DFT results

## antipolar Pbca ZrO₂ (001) slab in vacuum (6 cation layers), indexed with a = 10.1 Å, b = 5.3 Å, c = 5.1 Å, coverage of 2 H₂O per 53 Å² on each surface
PBEsol on r2SCAN+rVV10 geometries results
remark: not checked against measurements
total energy referenced to the bulk monoclinic (P21/c) crystal and isolated H₂O molecules at T = 0 K: 162.7 meV per cation
ΔE_bulk of the parent phase relative to the m-phase (P21/c): 41.0 meV per cation